Computed values

[r²SCAN] Cs2 Se1 Te2 Tl2 (P1̄): lattice parameter a = 4.858 Å, unit-cell edge length b = 8.501 Å, lattice parameter c = 8.679 Å, density = 5.408 g/cc, average nearest-neighbor distance = 3.092 Å, mean Se–neighbor distance (2 nearest neighbors) = 2.747 Å
[HSE] AgZnInSe3 (Cm): lattice parameter a = 13.98 Å, unit-cell edge length b = 4.176 Å, lattice parameter c = 6.034 Å, density = 5.489 g/cc, average nearest-neighbor distance = 2.511 Å, conventional-cell β = 115.6 °
[r2SCAN+D3(BJ)] Ga2 In2 S3 Te1 (P3m1): lattice parameter a = 3.855 Å, lattice parameter c = 16.36 Å
[r²SCAN] Ca1 Cl2 O4, isolated sheet: lattice parameter a = 5.720 Å, vertical distance between the top and bottom atoms = 4.218 Å
[r2SCAN+D3(BJ)] Ga3 In1 S1 Se3 (R3m): lattice parameter a = 3.774 Å, lattice parameter c = 48.57 Å
[r²SCAN] Al5 Co2 (P6₃/mmc), vanadium-on-Al substitution (next to 6 Al and 6 Co), 1/20 substitution: lattice parameter a = 7.610 Å, lattice parameter c = 7.521 Å, average bond length at the dopant site (12 nearest neighbors) = 2.540 Å, atomic volume change ΔΩ/Ω_0 = -0.048 %
[r²SCAN] Cd1 Cu2 S2 Se2 Si1 (Fmm2): lattice parameter a = 7.890 Å, unit-cell edge length b = 7.926 Å, lattice parameter c = 10.58 Å, density = 4.916 g/cc, average nearest-neighbor distance = 2.278 Å, shortest interatomic distance = 2.159 Å
[r²SCAN] Mo2 O9 Zn3 (P2₁/m), Cd_{Mo} (site 2 of 2), 1/4 substitution: lattice parameter a = 7.774 Å, unit-cell edge length b = 7.125 Å, lattice parameter c = 8.396 Å, average bond length at the dopant site (4 nearest neighbors) = 2.157 Å, atomic volume change ΔΩ/Ω_0 = 1.004 %
[r2SCAN+D3(BJ)] H6 Li2 O6 Pt1 (P3̄), Pb_{Li}, 1/6 substitution: lattice parameter a = 5.573 Å, lattice parameter c = 4.477 Å, average bond length at the dopant site (6 nearest neighbors) = 2.453 Å, atomic volume change ΔΩ/Ω_0 = 12.47 %
[GGA-PBEsol] LTO La₂NiO₄, Pb_{La}, doped with 12.5% lead: lattice parameter a = 5.352 Å, unit-cell edge length b = 12.62 Å, lattice parameter c = 5.355 Å, average bond length at the dopant site (8 nearest neighbors) = 2.702 Å, atomic volume change ΔΩ/Ω_0 = -0.291 %
[r²SCAN] Cd3 O7 Zn4 (Cm): lattice parameter a = 5.780 Å, unit-cell edge length b = 3.338 Å, lattice parameter c = 19.78 Å
[r²SCAN] V5Cr4Ni (P4/mmm): lattice parameter a = 2.909 Å, lattice parameter c = 14.33 Å, density = 7.143 g/cc, average nearest-neighbor distance = 2.490 Å, shortest interatomic distance = 2.453 Å
[r²SCAN] Ra2 Si1 (Fm3̄m), N_{Si}, 1/8 substitution: lattice parameter a = 8.079 Å, average bond length at the dopant site (8 nearest neighbors) = 3.344 Å, atomic volume change ΔΩ/Ω_0 = -5.064 %
[r²SCAN] Ga1 In1 Sb2 (P3m1): lattice parameter a = 4.476 Å, lattice parameter c = 7.398 Å
[r²SCAN] As4 Cu1 Zr2 (P4̄m2): lattice parameter a = 3.759 Å, lattice parameter c = 9.181 Å
[r²SCAN] Mg3 Pt1 Si2 Y3 (P6̄2m): lattice parameter a = 7.232 Å, lattice parameter c = 4.245 Å
[r²SCAN] As5 Ga3 In4 P2 (Cm): lattice parameter a = 7.171 Å, unit-cell edge length b = 4.140 Å, lattice parameter c = 23.93 Å
[r²SCAN] Nb4CoP (P4/mcc), As substituting for P, 1 in 4: lattice parameter a = 6.142 Å, lattice parameter c = 5.015 Å, average bond length at the dopant site (10 nearest neighbors) = 2.665 Å, atomic volume change ΔΩ/Ω_0 = 1.191 %
[GGA-PBEsol] Ni9CuSi2 (P4/mmm): lattice parameter a = 3.473 Å, lattice parameter c = 10.39 Å
[r²SCAN] Nb14VPt (P4/mmm): lattice parameter a = 6.535 Å, lattice parameter c = 6.530 Å
[r²SCAN] Si3 Sn1 (P4̄m2): lattice parameter a = 4.032 Å, lattice parameter c = 5.753 Å
[r²SCAN] Cd3 Hg1 Te4 (Amm2): lattice parameter a = 4.659 Å, unit-cell edge length b = 9.284 Å, lattice parameter c = 13.07 Å
[GGA-PBEsol] Co1 F4 Mg1 (Cmmm), O_{F} (next to 1 Co and 2 Mg), doped with 6.25% oxygen and biaxially strained by +1% in the (001) plane (tetragonal {001}): lattice parameter a = 6.627 Å, unit-cell edge length b = 6.656 Å, lattice parameter c = 3.083 Å, average bond length at the dopant site (3 nearest neighbors) = 1.934 Å, atomic volume change ΔΩ/Ω_0 = -0.423 %
[r²SCAN] Ga2 Ir1 Zr1 (Cmcm), Ti_{Zr}, 1/8 substitution: lattice parameter a = 4.225 Å, unit-cell edge length b = 9.688 Å, lattice parameter c = 6.445 Å, average bond length at the dopant site (15 nearest neighbors) = 3.057 Å, atomic volume change ΔΩ/Ω_0 = -0.768 %
[r²SCAN] Ge1 Pd2 (P31m), Pb_{Ge} (site 1 of 2), 1/9 substitution: lattice parameter a = 6.817 Å, lattice parameter c = 3.462 Å, average bond length at the dopant site (9 nearest neighbors) = 2.701 Å, atomic volume change ΔΩ/Ω_0 = 2.982 %
[GGA-PBEsol] wolframite-type ScTaO₄, Ce_{Sc}, 1/4 substitution: lattice parameter a = 4.909 Å, unit-cell edge length b = 5.667 Å, lattice parameter c = 5.178 Å, average bond length at the dopant site (6 nearest neighbors) = 2.321 Å, atomic volume change ΔΩ/Ω_0 = 3.813 %
[HSE] C2 N4 Sr1 Zn1 (P2₁/m), Se_{N} (site 2 of 3), 1/16 substitution: lattice parameter a = 3.772 Å, unit-cell edge length b = 6.499 Å, lattice parameter c = 10.06 Å, ⟨d_NN⟩ at the dopant site = 1.916 Å, atomic volume change ΔΩ/Ω_0 = 4.006 %
[r²SCAN] Mg3RuPd2Sn3 (P-62m), Bi substituting for Sn, 1 in 9: lattice parameter a = 7.535 Å, lattice parameter c = 3.464 Å, average bond length at the dopant site (4 nearest neighbors) = 2.861 Å, atomic volume change ΔΩ/Ω_0 = 2.140 %
[r²SCAN] Ag2 Ge1 S3 (Cmc2₁), B_{Ge}, 1/6 substitution: lattice parameter a = 11.54 Å, unit-cell edge length b = 7.034 Å, lattice parameter c = 6.363 Å, average bond length at the dopant site (4 nearest neighbors) = 1.954 Å, atomic volume change ΔΩ/Ω_0 = -3.774 %
[r²SCAN] layered perovskite Sr₂TiO₄: lattice parameter a = 3.889 Å, lattice parameter c = 12.59 Å; vs observed: a = 3.88, c = 12.6 Å (K2NiF4 type, X-ray diffraction)
[GGA-PBEsol] Mo7 Ni1 (Im3̄m), Pt_{Ni}, 1/4 substitution: lattice parameter a = 6.201 Å, average bond length at the dopant site (8 nearest neighbors) = 2.750 Å, atomic volume change ΔΩ/Ω_0 = 0.819 %
[r²SCAN] N2 Nb1 Ta1 (P3m1), Sn_{Nb} (site 1 of 4), doped with 8.33% tin: lattice parameter a = 2.966 Å, lattice parameter c = 22.56 Å, average bond length at the dopant site (6 nearest neighbors) = 2.365 Å, atomic volume change ΔΩ/Ω_0 = 1.092 %